Simulation summary

evGW@r2SCAN predicts that Bi$_2$MgF$_{12}$ (P-1) (remark: doubtful) has a theoretical widest gap near the Fermi level of 7.488 eV.

DFT-PBEsol predicts that Au$_2$Ba(110) surface (I4$_1$/amd) (t$_{film}$ = 4.7 Å) (remark: doubtful: the k-mesh, or the interpolation on it, may be too coarse) has a density of states within about 0.2 eV of the Fermi level of 0.250 states/eV per atom.

r2SCAN+rVV10 gives Cr$_{\mathrm{Ti}}$ in IrTiSi (Pnma) (sublattice concentration 1/8) a density of states within about 0.4 eV of the Fermi level of 0.536 states/eV per atom, a spin polarisation near the Fermi level of -8.88 %, a net spin moment of the cell of 1.054 μB and a largest spin moment on one atom of 3.093 μB.

DFT-PBEsol gives Cd$_2$SeTe(100) surface (P4/nmm) (t$_{film}$ = 8.3 Å) a theoretical smallest direct gap of 0.855 eV.

DFT-HSE06 gives InCuPtHf(110) surface (F-43m) (t$_{film}$ = 4.6 Å) a theoretical band gap of 0.00 eV.

DFT-HSE06 gives Zr$_{\mathrm{Ta}}$ (4-fold site) in Ta$_5$B$_2$Ge (Fmmm) (sublattice concentration 1/20) a density of states within about 0.4 eV of the Fermi level of 0.293 states/eV per atom.

DFT-PBEsol gives NiNbHfSi$_2$ (C2/m) an elastic Debye temperature of 467.8 K.

DFT-r2SCAN gives Nb$_2$AsP (Imm2) a volume of 16.7 Å³/atom.

DFT-PBEsol gives TlSe-type InTlTe$_2$(101) surface (t$_{film}$ = 8.1 Å) an ionization energy of 4.79 eV.

r2SCAN-L predicts that a neutral Pd vacancy (next to 2 Co, 6 Ni and 5 Pd) in Co3Pd2Ni5 (Cm) (30-atom cell) has a density of states within about 0.4 eV of the Fermi level of 1.229 states/eV per atom, a spin polarisation near the Fermi level of -73.26 %, a net spin moment of the cell of 27.92 μB and a largest spin moment on one atom of 1.945 μB.

DFT-HSE06 gives V$_{\mathrm{W}}^{0}$ (site 2 of 3) in W$_3$Ta$_2$S$_9$Se (R3m) (vs. pure elements, 45 atoms/cell) (remark: doubtful: it includes the strain energy of another functional's geometry) a formation energy of 6.11 eV.

PBEsol+U predicts that SnBi$_2$FeO$_6$ (P2$_1$/c) has a net magnetic moment of 0.40 μB/atom.

DFT-HSE06 predicts that Ru$_2$PuSi$_2$ (I4/mmm) has a theoretical band gap of 0.00 eV.

MS-PBEl predicts that MoHf$_3$C$_3$N (Amm2) has a density of states within about 0.4 eV of the Fermi level of 0.317 states/eV per atom.

vdW-DF-cx predicts that the (11-20) surface of CoPt2Ni (R-3m) (6.7 Å film) has a work function of 4.71 eV.

DFT-PBEsol gives a (10-10)-oriented film of YLi$_3$As$_2$ (approximately 11 Å thick, indexed in the ordered unit cell, with Na on the outermost Li sites) an ionization energy of 2.99 eV.

DFT (LDA) gives As$_{\mathrm{P}}$ in Fe$_2$YGeP (I4mm) (sublattice concentration 1/5) a density of states within about 0.4 eV of the Fermi level of 0.692 states/eV per atom.

r2SCAN+rVV10 predicts that CuCo$_3$(11-20) surface (R-3m) (t$_{film}$ = 7.4 Å) has a density of states within about 0.2 eV of the Fermi level of 0.784 states/eV per atom, a spin polarisation near the Fermi level of -55.95 % and a largest spin moment on one atom of 2.085 μB.

r2SCAN+rVV10 predicts that Mn$_{\mathrm{Sn}}$ in Sn$_6$SiO$_8$ (F-43m) (16.7% Mn doping) has a net spin moment of the cell of 5 μB and a largest spin moment on one atom of 3.946 μB.

evGW0@r2SCAN predicts that VCoO$_4$ (Cmcm) has a theoretical widest gap near the Fermi level of 2.494 eV and a theoretical gap between filled and empty levels of 2.494 eV.

DFT-PBEsol predicts that V$_{\mathrm{W}}^{0}$ (site 3 of 4) in W$_4$NbTa$_2$ (Cm) (vs. pure elements, 28 atoms/cell) has a formation energy of 4.12 eV.

SCAN+rVV10 predicts that Sc$_{\mathrm{Sb}}^{0}$ in Sc$_4$SbS$_3$ (P6$_3$/mmc) (48-atom supercell) has a density of states within about 0.4 eV of the Fermi level of 0.511 states/eV per atom.

r2SCAN+D3(BJ) predicts that Al substituting for Sn in ZrSnSe4 (P21/m) (1 in 6) has a lattice constant a of 8.985 Å, a lattice constant b of 3.768 Å, a lattice constant c of 9.094 Å, a mean distance from the doped site to its 6 nearest neighbours of 2.597 Å and a change in volume per atom of -2.088 %.

MS0 predicts that SnAg$_2$Se$_3$(010) surface (Fdd2) (t$_{film}$ = 19.2 Å) has an ionization energy of 5.46 eV.